LDA run on 1T-TiS2 (P-3m1), vanadium substituting for Ti, doped at 1 in 9, biaxially strained by +1% in the (0001) plane (remark: doubtful: it includes the strain energy of another functional's geometry) finished: substitution energy = 1.72 eV
PBE run on PbGe (F-43m), C substituting for Ge, substitution level 1/16 finished: substitution energy = 2.93 eV
optB86b-vdW run on Sn5C3 (P-43m), Ga substituting for Sn (4-fold site), substitution level 1/20 (remark: doubtful: it includes the strain energy of another functional's geometry) finished: substitution energy = -0.59 eV
PET-OMat-S (machine-learned potential) run on HfTiN (Cmmm), Na substituting for Hf, substitution level 1/8 finished: substitution energy = 3.43 eV
TPSS run on Ge7Si5 (P3m1), Al substituting for Si (site 2 of 5), 1 in 15 (remark: doubtful: it includes the strain energy of another functional's geometry) finished: substitution energy = 0.26 eV
MACE-MPA-0 (machine-learned potential) run on TaMoS2Se2 (P3m1), N substituting for S (next to 3 Ta), 1 in 8 (remark: doubtful: it includes the strain energy of another functional's geometry) finished: substitution energy = 0.76 eV
PBEsol run on Mg2AsI (P3m1), Al substituting for Mg (3-fold site), under -0.75% of biaxial strain in the (0001) plane (on the ordered crystal's own axes), 1 in 18 (remark: doubtful) finished: substitution energy = 0.99 eV
PBE run on ScAlN2 (R-3m), Zn substituting for Al, 1 in 8 finished: substitution energy = 3.95 eV
PBE run on GaAl4Sb5 (Cm), S substituting for Sb (next to 4 Al), substitution level 1/15 (remark: doubtful: it includes the strain energy of another functional's geometry) finished: substitution energy = -0.06 eV
optB88-vdW run on In3GaN4 (P-43m), Zn substituting for In, 1 in 12 (remark: doubtful: it includes the strain energy of another functional's geometry) finished: substitution energy = 1.03 eV
PET-OMAD-S (machine-learned potential) run on Tl6Sb5Bi (P-4m2), Ti substituting for Tl (site 2 of 3), 1 in 12 finished: substitution energy = 0.15 eV
RPBE run on InAlPAs (P3m1), Ga substituting for Al (site 1 of 3), substitution level 1/9 (remark: doubtful: it includes the strain energy of another functional's geometry) finished: substitution energy = 0.38 eV
SevenNet-0 (machine-learned potential) run on Mg3ZnO4 (R-3m), F substituting for O (next to 3 Mg and 3 Zn), 1 in 16 finished: substitution energy = 1.12 eV
LDA run on In2SeS (R3m), I substituting for Se, substitution level 1/7 (remark: doubtful: it includes the strain energy of another functional's geometry) finished: substitution energy = 0.54 eV
PBE run on Ag3AsS4 (P-43m), Ge substituting for As, substitution level 1/4 finished: substitution energy = -0.93 eV
PBEsol run on In4PAs3 (Pmm2), S substituting for As (site 1 of 2), 1 in 12 finished: substitution energy = -0.02 eV
SevenNet-0 (machine-learned potential) run on Na2SiO3 (Cmc21), P substituting for O (4-fold site), substitution level 1/18 finished: substitution energy = 6.28 eV
LDA run on WTi3C4 (R-3m), Zr substituting for Ti (site 2 of 2), substitution level 1/12 (remark: doubtful: it includes the strain energy of another functional's geometry) finished: substitution energy = 0.62 eV
SevenNet-0 (machine-learned potential) run on Zn6S4TeSe (R3), Al substituting for Zn (next to 3 S and 1 Te), substitution level 1/12 finished: substitution energy = -0.18 eV
PBE run on MoSiC2 (P63mc), As substituting for C (next to 3 Mo and 1 Si), substitution level 1/16 finished: substitution energy = -0.32 eV
PBEsol+D3(BJ) run on InAl3As4 (P-43m), Pb substituting for Al, 1 in 12 (remark: doubtful: it includes the strain energy of another functional's geometry) finished: substitution energy = 2.01 eV
PBE run on L12 YPt3 (Pm-3m), Ni substituting for Pt, 1 in 24 (remark: doubtful: it includes the strain energy of another functional's geometry) finished: substitution energy = 0.87 eV
r²SCAN+D3(BJ) run on hexagonal GeO2, N substituting for O, substitution level 1/18 finished: substitution energy = 4.57 eV
SevenNet-l3i5+D3(BJ) (machine-learned potential) run on Sb4AsPS4 (Cm), Cl substituting for S (site 4 of 4), 1 in 12 finished: substitution energy = -0.47 eV